Within WC, tetragonal WRu2Pt (space group P4/mmm) is found to have an atomic volume of 14.3 A^3/atom.